Calculated properties

[r2SCAN] Pt7YGe2 (I4/mmm): average volume per atom = 17 Å3/atom
[r2SCAN] Pd4Sr3As4 (Immm): average volume per atom = 22 Å3/atom
[r2SCAN+rVV10] UNa4O5 (I4/m): average volume per atom = 13 Å3/atom
[r2SCAN+U+rVV10] TiICl2 (P-1): average volume per atom = 29 Å3/atom